| formula | space group | case | theory | result |
|---|---|---|---|---|
| wurtzite BeO | P63mc | +1% biaxial strain in the (10-10) plane | r²SCAN | strain energy 2.184 meV atom⁻¹; mean biaxial stress (tension positive) 5.037 GPa |
| KAgSe | P4/nmm | +1.8% [001]/[110] shear strain | GGA-PBEsol | strain energy 0.322 meV atom⁻¹; shear stress τ 0.229 GPa |
| AgCuTl2S4 | I-42m | (001) plane strained biaxially by +3.6%, remaining dimensions unchanged | r²SCAN | strain energy 22.35 meV atom⁻¹; mean biaxial stress (tension positive) 3.819 GPa |
| InSbSe3 | Cmc2_1 | -1.5% [100] uniaxial strain | DFT-LDA | strain energy 1.372 meV atom⁻¹; uniaxial normal stress (compression negative) -1.159 GPa |
| 3R-copper indium oxide | - | +3.6% [11-20]/[1-100] shear strain | DFT-LDA | strain energy 2.823 meV atom⁻¹; shear stress τ 1.868 GPa |
| BaGa | R-3m | +3% [11-20] uniaxial strain | HISS | strain energy 5.463 meV atom⁻¹; uniaxial normal stress (compression negative) 1.628 GPa |
| B2NP | P3m1 | +3% biaxial strain in the (11-20) plane | r²SCAN | strain energy 26.06 meV atom⁻¹; mean biaxial stress (tension positive) 14.73 GPa |
| ordered Hg0.5Zn0.5Se0.5S0.5 | Cc | -1.2% [010] uniaxial strain | Stillinger-Weber (force field) | strain energy 0.858 meV atom⁻¹; uniaxial normal stress (compression negative) -0.971 GPa |
| monocalcium aluminate | P2_1/m | +2.4% [100] uniaxial strain | r²SCAN | strain energy 7.179 meV atom⁻¹; uniaxial normal stress (compression negative) 9.148 GPa |
| ScAgZnAl | F-43m | +3% biaxial strain in the (001) plane, other dimensions held | MACE-MPA-0 (machine-learned potential) | strain energy 15.32 meV atom⁻¹; mean biaxial stress (tension positive) 4.396 GPa |
| 3R-ScCuO2 | - | -3.6% uniaxial deformation along [0001], cell otherwise fixed | GGA-PBEsol | strain energy 21.70 meV atom⁻¹; uniaxial normal stress (compression negative) -15.27 GPa |
| ordered Mg0.4Zn0.6S0.6Te0.4 | R3m | +1% [1-100] uniaxial strain | r²SCAN | strain energy 0.528 meV atom⁻¹; uniaxial normal stress (compression negative) 0.694 GPa |
| Sc3In2GaN6 | P3m1 | +2.25% [1-100]/[0001] shear strain | PET-OMat-S (machine-learned potential) | strain energy 1.230 meV atom⁻¹; shear stress τ 1.179 GPa |
| MgSe2 | R-3m | +1.2% equibiaxial strain in (0001) | PET-OMat-S (machine-learned potential) | strain energy 1.848 meV atom⁻¹; mean biaxial stress (tension positive) 0.945 GPa |
| AlIn3P3Sb | Pm | -1.2% uniaxial strain along [100] | GGA-PBEsol | strain energy 0.635 meV atom⁻¹; uniaxial normal stress (compression negative) -0.641 GPa |
| AlB3N4 | Pm | -1% [001] uniaxial strain | rev-vdW-DF2 | strain energy 0.756 meV atom⁻¹; uniaxial normal stress (compression negative) -3.024 GPa |
| RbMgTlF4 | I4mm | -2.4% equibiaxial strain in (001) | r²SCAN | strain energy 6.740 meV atom⁻¹; mean biaxial stress (tension positive) -2.890 GPa |
| lanthanum yttrium oxide | P-3m1 | -1% [0001] uniaxial strain | GGA-PBEsol | strain energy 0.552 meV atom⁻¹; uniaxial normal stress (compression negative) -1.071 GPa |
| ordered Mg0.5Zn0.5O | Pmmn | +1% equibiaxial strain in (100) | optB88-vdW | strain energy 2.182 meV atom⁻¹; mean biaxial stress (tension positive) 3.575 GPa |
| anatase titanium dioxide | I4_1/amd | (001) plane strained biaxially by +1.6%, remaining dimensions unchanged | PET-OMat-S (machine-learned potential) | strain energy 8.411 meV atom⁻¹; mean biaxial stress (tension positive) 6.861 GPa |
| BeHgS2 | Cm | +1.5% equibiaxial strain in (001) | r²SCAN | strain energy 2.889 meV atom⁻¹; mean biaxial stress (tension positive) 1.565 GPa |
| CdAs2 | I4122 | -2.25% uniaxial strain along [110], other dimensions held | PET-OMat-S (machine-learned potential) | strain energy 2.427 meV atom⁻¹; uniaxial normal stress (compression negative) -1.325 GPa |
| ordered Ba2Si0.5Ge0.5S2Se2 | Pm | -0.75% [010] uniaxial strain | r²SCAN | strain energy 0.295 meV atom⁻¹; uniaxial normal stress (compression negative) -0.432 GPa |
| ordered Mg0.25Cd0.75S0.25Se0.75 | R3m | +2% equibiaxial strain in (0001) | PET-OMat-S (machine-learned potential) | strain energy 5.780 meV atom⁻¹; mean biaxial stress (tension positive) 1.603 GPa |